Calculated properties

Crystal, Symmetry, Case, Functional, Remark, Result
gas-phase reaction GeCl3OH + H2O → GeCl2(OH)2 + HCl, -, -, CCSD(T)//ωB97X-D3(BJ), "the same calculation in ωB97M-V missed its lab check on activation energies; its basis overbinds saddles with such heavy atoms, so the barrier is probably too low", "activation enthalpy at 298 K (from separated reactants, singlet path) 72.3 kJ/mol"
gas-phase ligand exchange Ti(N(CH3)2)3Cp + SiH2Cl2 → Ti(N(CH3)2)2CpCl + SiH2ClN(CH3)2, -, -, transition-state theory with Eckart tunneling on ωB97M-V//ωB97X-D3(BJ), not checked against measurements, "log10 of the rate constant in cm³ molecule⁻¹ s⁻¹ (100 °C, high-pressure limit) -21.3; log10 of the rate constant in cm³ molecule⁻¹ s⁻¹ (200 °C, high-pressure limit) -20.5; log10 of the rate constant in cm³ molecule⁻¹ s⁻¹ (300 °C, high-pressure limit) -20.0; log10 of the rate constant in cm³ molecule⁻¹ s⁻¹ (400 °C, high-pressure limit) -19.6"
V_O with added N near the a-Al2O3/a-InGaZnO4 interface, -, "1.2 Å deep in a-Al2O3, measured from interface 1", HSE06 hybrid DFT, one site in one model; the passivant doesn't stay bonded at the defect; its depth differs with its charge, "intrinsic atomic orbital (IAO) charge of the N atom (charge state +4) 0.21 e; largest Hirshfeld spin of one atom, on N (charge state +4) 0.63 μB"
"scission of SiH3N(CH3)2* into N(CH3)2* and SiH3* on Si-terminated TiSi2 (111) in the C54 structure, precovered with 17.6 Ti atoms per nm²", -, in-plane cell area 1.36 nm², harmonic transition-state theory on r2SCAN+rVV10//rev-vdW-DF2, "the same calculation in rev-vdW-DF2 missed its lab check on clean surfaces' barriers; the program warned about an electronic state; may be too fast, as any rise to the separated fragments isn't counted", log10 of the reaction probability per collision from the gas (300 °C) 0.0
amorphous InGaZnO4 of low density (4.75 g/cm³), -, "In atom (neighbours O at 2.10, 2.20, 2.21 and 2.22 Å; nearest metal Ga at 3.07 Å; 3.54 Å from the defect) with the most spin in its sphere at interstitial H (charge 0; as a hydroxyl; nearest metals Ga at 2.4 Å, Zn at 2.6 Å, In at 2.7 Å, Ga at 3.2 Å and Zn at 3.2 Å)", HSE06 on r2SCAN geometries, not checked against measurements; a learned potential made the glass; it may ionize in a larger cell; this method's Ga and In couplings were 30 to 70% too small in two measured radicals; the isotropic part lacks core polarization, isotropic ¹¹⁵In hyperfine coupling 6527 MHz; principal ¹¹⁵In hyperfine value (smallest in size) 6433 MHz; principal ¹¹⁵In hyperfine value (middle in size) 6437 MHz; principal ¹¹⁵In hyperfine value (largest in size) 6712 MHz
the reaction SiH3N(CH3)2* → N(CH3)2* + SiH3* on Si-terminated IrSi(011) (axes b < a < c) precovered with 7.6 Cl per nm², -, 1.57 nm² cell, RPBE//rev-vdW-DF2, "it may split as it lands; the layer rearranges into a higher form than its reference, and a lower one may exist; the reactant is unbound in this method, so this means little", activation barrier from the adsorbed reactant 3.61 eV
beta-Ga2O3, C2/m, "C on O's site next to Ca on Ga's site, charge 0, spin 1/2, on the O site with 3 Ga at a mean 1.91 Å and the Ga site with 6 O at a mean 2.00 Å, about C1 symmetry, nucleus: O with 1 C at 1.42 Å and 2 Ga at 1.91 to 2.18 Å, 1.42 Å from the atom with the most spin", DD-PBE0 on HSE06 geometries, -, isotropic ¹⁷O hyperfine coupling a -17.7 MHz; axial ¹⁷O hyperfine coupling b (A∥ = a + 2b) -23.5 MHz; quadrupole coupling eQVzz/h of ¹⁷O -7.49 MHz; net spin on the atom (in its Voronoi cell) 0.129 electrons
amorphous Ga-Zn oxide (Ga:Zn = 1:1), -, "O atom (neighbours Ga at 1.87 Å (which has 5 O), Zn at 1.93 Å (4 O), Zn at 2.00 Å (3 O); 3.2 Å from the defect) at an O vacancy (charge 0; the missing O was bonded to 1 Ga and 3 Zn; nearest metals Zn at 1.6 Å, Zn at 1.6 Å, Zn at 1.9 Å, Ga at 2.2 Å and Ga at 3.2 Å), 1 eV broadening, energy scale calibrated to ZnO's measured peak", LAK with a full core hole on r2SCAN geometries, not checked against measurements; a learned potential made the glass, peak cross-section of the O K-edge absorption (1st of 3 peaks) 0.86 Mb; peak cross-section of the O K-edge absorption (2nd of 3 peaks) 0.96 Mb; peak cross-section of the O K-edge absorption (3rd of 3 peaks) 0.52 Mb
polar Pca2₁ ZrO2 with anion-site N at 3.12% and charge-compensating O vacancies at 1.56% of the O sites, -, "(001) film strained +2% biaxially, Zr32O61N2 model cell, uniform switching in which each polar layer turns spacer and each spacer turns polar", DFT-LDA, the same calculation in r2SCAN+rVV10 missed its lab check; real films switch at far lower fields, intrinsic coercive field from the path's steepest slope (forward) 30.2 MV/cm; intrinsic coercive field from the path's steepest slope (backward) 27.6 MV/cm
reaction Ti(CH3)2(Cp)* → Ti(CH3)(Cp)* + CH3* on Si/Ti-terminated Ti5Si3(0001), -, -, harmonic transition-state theory on rev-vdW-DF2, "this method missed its lab check on barriers; the program warned about an electronic state; the barrier may be far too high, as the path may not begin at the reactant's lowest pose", "log10 of the forward rate constant in s⁻¹ (200 °C) 7.9; log10 of the forward rate constant in s⁻¹ (300 °C) 8.6; log10 of the forward rate constant in s⁻¹ (400 °C) 9.2; log10 of the backward rate constant in s⁻¹ (300 °C, per site at unit coverages) 1.7"
amorphous In-Ga oxide (In:Ga = 3:1), -, "O atom (bonded to 3 In; 3.06 Å from the defect) at an O vacancy holding one H (charge +1; as H on metal; the missing O was bonded to 3 In and 1 Ga; nearest metals In at 2.1 Å, Ga at 2.2 Å, In at 2.2 Å, In at 2.5 Å and In at 3.4 Å)", r2SCAN meta-GGA, "not checked against measurements; a learned potential made the glass; without the cell's charged background, about 0.2 eV higher per unit of positive charge; with the core hole its sign may differ", initial-state O 1s binding-energy shift (relative to its element's mean in the defect-free film) -0.52 eV; initial-state O 1s binding-energy shift (relative to the same atom without the defect) 0.21 eV
fluorinated (001) surface of monoclinic HfO2 with a bridging F coverage of 7.6 nm⁻², -, "Cl atom (bonded to Al, and to Hf of the surface; one of 2 alike) of intact adsorbed AlCl3, coverage 0.95 × 10¹⁴ cm⁻²", r2SCAN ΔSCF on r2SCAN+rVV10 geometries, "its lab check passed, but had no case like this; one of several forms of this termination; the surface is metastable, as it has a lower form", "core-level Cl 2p3/2 binding energy (from the vacuum level of the adsorbate-free surface, calibrated to one measured line) 204.83 eV"
hfac* + CH3OH* → Hhfac* + CH3O* on Ir(100), -, "Hhfac: hexafluoroacetylacetone (enol), hfac: hexafluoroacetylacetonate", harmonic transition-state theory on rev-vdW-DF2, this method missed its lab check on barriers, "log10 of the forward rate constant in s⁻¹ (200 °C, per site at unit coverages) 8.9; log10 of the forward rate constant in s⁻¹ (300 °C, per site at unit coverages) 9.3; log10 of the forward rate constant in s⁻¹ (400 °C, per site at unit coverages) 9.6; log10 of the backward rate constant in s⁻¹ (300 °C, per site at unit coverages) 7.6"
InGaZnO4 (space group R3m) doped with 1.4×10²¹ cm⁻³ La on 11.1% of the Ga sites, -, "gallium and zinc occupying different crystal layers, neutral dopant superlattice, r2SCAN cell parameters of the undoped host, SOC excluded", HSE06 on r2SCAN geometries, not checked against measurements, shift of the valence band edge on doping (aligned at the host's cores) 0.036 eV; spectral weight kept by the valence band edge 91 %; share of the valence band edge on La 0.2 %; shift of the conduction band edge on doping (aligned at the host's cores) 0.146 eV; spectral weight kept by the conduction band edge 90 %; share of the conduction band edge on La 0.9 %
amorphous In-Ga-Zn oxide (In:Ga:Zn = 1:2:1), -, "Zn atom (with a share of the trapped electrons; neighbours O at 1.91, 2.16 and 2.23 Å; nearest metal Ga at 2.35 Å; 2.37 Å from the defect) at interstitial H (charge -1; as a hydroxyl; nearest metals Ga at 2.2 Å, Zn at 2.4 Å, Zn at 2.5 Å, Ga at 2.5 Å and Zn at 2.6 Å)", r2SCAN meta-GGA, "not checked against measurements; a learned potential made the glass; metals trap two of the electrons, and in HSE06 such forms are almost never as stable as charge +1; includes a lasting rearrangement of the glass; without the cell's charged background, about 0.2 eV higher per unit of positive charge; with the core hole its sign may differ", initial-state Zn 1s binding-energy shift (relative to its element's mean in the defect-free film) 0.28 eV; initial-state Zn 1s binding-energy shift (relative to the same atom without the defect) 0.19 eV
the reactant complex of the gas-phase protolysis Ni(dmap)2 + N2H4 → Ni(NH2NH)(dmap) + Hdmap, -, "singlet; Hdmap: 1-dimethylamino-2-propanol, dmap: 1-dimethylamino-2-propoxide", PW6B95-D3(BJ)//ωB97X-D3(BJ), not checked against measurements, enthalpy at 298 K relative to the separated reactants -29.1 kJ/mol
bilayer of H-MoSTe (S-Mo-Te from the bottom) sliding from AbA BaB to AbA CbC stacking, -, "stacking order: bottom → top, anions: uppercase", r2SCAN+rVV10, -, lattice constant (fixed at the lone layer's) 3.350 Å
dissociation of adsorbed CH3CCCCH2 into adsorbed CH3CC and CH2C on mixed Al/Rh-terminated RhAl(110) precovered with 15.8 aluminum atoms per nm², -, in-plane cell area 1.01 nm², rev-vdW-DF2, not checked against measurements; the surface itself rearranges, reaction energy (each species adsorbed separately) 0.01 eV
pristine Ti(0001), -, "C atom (in C2H5S; bonded to 2 H, C and S) of reacted EtSH (split into C2H5S (on Ti) and H (on Ti)), coverage 0.84 × 10¹⁴ cm⁻²", r2SCAN ΔSCF on r2SCAN+rVV10 geometries, not checked against measurements; other products may be lower, "core-level C 1s binding-energy shift (relative to C bonded to 2 H, C and S in gaseous EtSH, after adding the adsorbate-free surface's work function) -1.95 eV; initial-state part of the C 1s shift (relative to C bonded to 2 H, C and S in gaseous EtSH, after adding the adsorbate-free surface's work function) 1.01 eV; final-state (screening) part of the C 1s shift (relative to C bonded to 2 H, C and S in gaseous EtSH, after adding the adsorbate-free surface's work function) -2.96 eV"
interstitial chlorine in amorphous indium zinc oxide (In:Zn = 1:5), -, -, r2SCAN meta-GGA, a learned potential made the glass; not checked against measurements; a lower hop is often missed; one hop doesn't show how mobile it is, "standard deviation over sites of the lowest single-hop barrier (charge -1, Cl moves to another place) 0.33 eV"
alpha-quartz SiO2, "P3221, trigonal", "C atom occupying a Si lattice site paired with a Ge atom occupying a Si lattice site (C_Si–Ge_Si), total spin moment of 1 μB in the +1 charge state and 0 μB in the 0 charge state", r2SCAN meta-GGA, one vibration describes it poorly; such values missed their lab check, "effective phonon energy (charge +1, along the +1/0 configuration coordinate) 27 meV; Huang Rhys factor (charge 0, from the geometry of charge +1) 38; effective phonon energy (charge 0, along the +1/0 configuration coordinate) 66 meV; emission width at 0 K (electron capture at charge +1) 0.55 eV"
GaAs, -, "Zn atom occupying a Ga lattice site paired with interstitial H (Zn_Ga–H_i), charge 0, C3v symmetry, local vibrational mode: the 2nd highest of 2, a bend or wag of H across its bonds to As and Zn, 2-fold degenerate", HSE06 at r2SCAN's lattice, -, "harmonic wavenumber (64-site cell, one k-point) 433 cm-1"
breaking of the silicon-silicon bond in Si(SiH3)(OH)2-SiH3 (a molecular model of silicon) by HF under aqueous conditions, -, "extra explicit waters: 4, etchant: 1 M, mechanism: associative", DLPNO-CCSD(T)/CBS//B3LYP-D4 plus ωB97M-V/SMD solvation, this method missed its lab check, "Gibbs energy of the reactant complex relative to the separated reactants (25 °C) 23.8 kJ/mol; Gibbs energy of the first transition state relative to the separated reactants (Si-F forms, 25 °C) 72.0 kJ/mol; Gibbs energy of the intermediate relative to the separated reactants (adduct, 25 °C) 53.2 kJ/mol; Gibbs energy of the second transition state relative to the separated reactants (Si-Si breaks and 2 H transfers, 25 °C) 80.8 kJ/mol; Gibbs energy of the product complex relative to the separated reactants (25 °C) -108.7 kJ/mol"
V2AlC, P63/mmc, Rh on V's site, PBEsol on r2SCAN geometries, not checked against measurements, solution energy (against bulk Rh and bulk V) 1.31 eV